{"formula": "thermal ALD of Pt on Pt(111) from Pt(MeCp)(CH3)3, then O2, then CH3OH", "case": "doses: 10 Pa for 2 s then 100 Pa for 10 s then 100 Pa for 10 s, with 5 s purges", "xc": "a mean-field microkinetic model on rev-vdW-DF2 (worse than guessing on published processes)", "remark": "this model missed its lab check; depends on steps whose barriers are unknown; the model has no sink for the precursor's carbon, so any that stays limits growth; no growth of Pt, with solid C favoured; that may be false, as this functional puts deposition too far uphill", "net areal density of Pt atoms added per cycle at 100 °C [atoms/nm²]": 0.011}
{"formula": "clean GaAs(110) surface", "case": "surface As atom (bonded to H and 3 Ga; 0.3 Å below the adsorbate-free surface's top heavy atom) beside the adsorbed product of the step NH3 → NH2* + H* (NH3 dissociates at a bond to H), adsorption density 0.74 nm⁻²", "xc": "PBEsol ΔSCF on r2SCAN+rVV10 geometries", "remark": "its lab check passed, but had no case like this; the product may have lower forms", "As 3d5/2 CLS relative to the substrate component [eV]": 0.53}
{"formula": "cubic Y2O3", "case": "O–H defect pair (O_i–H_i), charge -1, C1 symmetry, local vibrational mode: the 3rd highest of 5, a bend or wag of H across its bond to O", "xc": "r2SCAN", "KE(defect H)/KE(mode)": 0.79, "KE(defect O)/KE(mode)": 0.09, "fraction of the mode's kinetic energy on one O atom 2.44 Å from the defect O atom": 0.06, "tilt of the defect H atom's oscillation direction away from ⟨111⟩ [degrees]": 10}
{"formula": "monoclinic ZrO2", "sg": "P21/c", "case": "Ge on Zr's site next to Ta on Zr's site, charge -1, atom: Ta with 7 O at 1.96 to 2.27 Å, part of the defect", "xc": "r2SCAN ΔSCF", "remark": "such values missed their lab check, which had only other elements; the frozen core may make Ta's shifts 10 to 20% too large", "Ta 4f core-level binding energy shift relative to substitutional Ta on the Zr site in charge state +1 [eV]": -0.73, "initial-state contribution to the Ta 4f core-level shift relative to substitutional Ta on the Zr site in charge state +1 [eV]": -0.54, "final-state component of the Ta 4f CLS (vs. Ta_Zr with q = +1) [eV]": -0.19}
{"formula": "aqueous oxidation of the Si-Sb bond of Si(OH)3-SbH2 (a cluster model of antimony-doped silicon) by HO2⁻", "case": "extra explicit H2O: 3, etchant: 1 mol/L, reaction type: multistep oxidation", "xc": "ωB97M-V/SMD//B3LYP-D4", "remark": "this method missed its lab check", "ΔE‡_elec(gas) contribution to ΔG‡ (25 °C) [kJ/mol]": 23.3, "implicit-solvent correction to the activation free energy at 25 °C [kJ/mol]": 5.0, "zero-point correction to the Gibbs free energy barrier at 25 °C [kJ/mol]": 2.5, "thermal enthalpy correction to ΔG‡ (excluding ZPE) at 25 °C [kJ/mol]": -3.9, "activation entropy term −TΔS‡ at 25 °C [kJ/mol]": 9.3}
{"formula": "Mn diffusion in bulk hcp Ru", "xc": "r2SCAN", "remark": "this method missed its lab check", "activation energy for migration of the Mn–vacancy pair on Ru sites [eV]": 2.22}
{"formula": "one HF molecule on free-standing monolayer h-BN with a triangular 16-atom hole (ten B and six N) whose 12 rim atoms are replaced by O", "case": "two-sided asymmetry of the relaxed defect, with one side defined as upper", "xc": "RPBE-D3(0) on r2SCAN+rVV10 geometries", "remark": "r2SCAN+rVV10 missed its lab check on the few such cases measured; partly strain, at r2SCAN+rVV10's lattice constant; only a gas that has settled in a well meets a barrier", "saddle-point energy for passage through the sheet, referenced to the gas phase [eV]": -0.246}
{"formula": "amorphous gallium-zinc oxide (5:1 Ga:Zn)", "case": "Ga atom (bonded to 5 O; 3.96 Å from the defect) at an O vacancy (charge 0; the missing O was bonded to 3 Ga; nearest metals Ga at 1.2 Å, Ga at 1.7 Å, Ga at 2.6 Å, Ga at 3.1 Å and Ga at 3.1 Å)", "xc": "LAK on r2SCAN geometries", "remark": "such values missed their lab check; a learned potential made the glass; includes a lasting rearrangement of the glass", "⁷¹Ga quadrupole coupling C_Q (eQV_zz/h) [MHz]": -18.8}
{"formula": "aqueous Ge-Si scission with the HF/H3O⁺ pair as the etchant (GeH2(SiH3)-SiH3 cluster for SiGe)", "case": "dissociative (D) path, 3 added explicit waters, 1 M preassembled etchant", "xc": "LC-ωPBE-D3(BJ)/SMD//B3LYP-D4", "remark": "this method missed its lab check; no saddle was found, so a constrained structure stands in for it", "ΔG(TS2) vs. separated reactants (Ge–F formation, 2 H transfers, 25 °C) [kJ/mol]": 157.7}
{"formula": "3C-SiC", "case": "W atom occupying a Si lattice site (W_Si), 3C polytype, charge +1, spin 1/2, about D2d symmetry, nucleus: Si with 4 C at 1.88 to 1.89 Å, 6.18 Å from the atom with the most spin, mean of 8 alike", "xc": "PBEsol on HSE06 geometries", "remark": "not a gapped ground state in this method; the isotropic part lacks core polarization", "isotropic ²⁹Si hyperfine parameter A_iso [MHz]": -2.15, "silicon-29 dipolar hyperfine coupling constant (A∥ − A_iso)/2 [MHz]": -0.17}
{"formula": "monoclinic HfO2", "case": "vacancy–Y defect pair (V_O–Y_Hf), O site, CN = 3 (Hf), d_avg = 2.08 Å, M = 0 μB (q = +1), 1 μB (q = 0), metastable at q = 0", "xc": "DD-r2SCAN", "remark": "such values missed their lab check", "Eem for electron capture at q = +1 (vertical, if radiative) [eV]": 0.89, "vertical photoionization energy for electron emission from charge state 0 [eV]": 3.59}
{"formula": "ZnTe", "sg": "F-43m", "case": "Na_i at the 30° Te-core Shockley partial, b = 1/6⟨112⟩, ξ ∥ ⟨110⟩, slip plane (111), lowest-energy core configuration found, one defect every 17.3 Å along the line", "xc": "HSE06 on r2SCAN geometries", "remark": "not checked against measurements", "thermodynamically stable defect charge state at the core, midgap Fermi level [e]": 1, "ground-state charge of the defect in bulk material away from the dislocation, EF at the middle of the band gap [e]": 1}
{"formula": "amorphous indium-zinc oxide (5:1 In:Zn)", "case": "H atom (of a hydroxyl; nearest O at 0.978 and 1.84 Å; its O has In at 2.09 Å (which has 5 O), In at 2.16 Å (6 O)) at an O vacancy holding two H (charge +2; as one H on metal and a hydroxyl; the missing O was bonded to 2 In and 1 Zn; nearest metals Zn at 1.8 Å, In at 2.2 Å, In at 2.5 Å, In at 3.4 Å and In at 3.4 Å)", "xc": "r2SCAN", "remark": "such values missed their lab check, which had only other elements; a learned potential made the glass", "quadrupolar coupling C_Q(²H) [MHz]": 0.253, "quadrupolar asymmetry parameter ηQ": 0.07}
{"formula": "clean Cu(100)", "case": "ordered monolayer of the alcohol C4H10O (R-OH → RO* + ½ H2, R = butyl), 4.51 molecules/nm², 2 per cell", "xc": "optB88-vdW on rev-vdW-DF2 geometries", "remark": "not checked against measurements", "grafting energy per molecule from the vapour onto the ungrafted surface (favourable when negative) [eV]": -0.89}
{"formula": "amorphous indium gallium zinc oxide with an atomic ratio of In:Ga:Zn = 1:3:6", "case": "O atom (neighbours Zn at 1.86 Å (which has 3 O), Ga at 1.86 Å (4 O), Zn at 1.95 Å (4 O); 2.97 Å from the defect) at an O vacancy holding one H (charge +1; as H on metal; the missing O was bonded to 4 Zn; nearest metals Zn at 1.8 Å, Zn at 2.1 Å, Zn at 2.7 Å, Zn at 2.8 Å and Ga at 3.5 Å)", "xc": "HSE06 ΔSCF on r2SCAN geometries", "remark": "not checked against measurements; a learned potential made the glass; without the cell's charged background, about 0.2 eV higher per unit of positive charge", "O 1s core-level binding energy shift relative to the O average in the defect-free film [eV]": 0.26}
{"formula": "gas-phase SiH4 activation by Mo(CH2CHCHCH2)2 through oxidative addition to yield MoH(CH2CHCHCH2)2(SiH3)", "xc": "ωB97X-D3(BJ)", "q_Hirshfeld(Mo) in the first reactant [e]": 0.45, "internuclear distance of the reacting Si–H bond in the second reactant [Å]": 1.48, "Si–H Mayer bond order in the second reactant (reacting bond)": 0.96, "net atomic charge of Si in the second reactant from Hirshfeld analysis [e]": 0.29}